DFT results

r²SCAN gives CsAsH [C2/m] a directionally averaged hole effective mass (harmonic mean) of 0.570 m_0, a modulus of rigidity (Hill average) of 6.20 GPa, an E$_{Hill}$ of 15.66 GPa, a Hill-averaged Poisson ratio of 0.262 and a polycrystalline P-wave velocity of 2.223 km s⁻¹.